{"compound": "rock salt LaTe", "space_group": "Fm-3m", "system": "at a pressure of 4.5 GPa", "method": "DFT (PBEsol)", "electrons' mean free path at 300 K [nm]": 7.026}